LDA run on Au7Al3 (P63mc) finished: density of states within about 0.4 eV of the Fermi level = 0.271 states/eV per atom
GGA-PBEsol run on HfAuZn4 (11-20) surface (No. 191), slab thickness = 8.6 Å finished: surface energy = 1.42 J/m2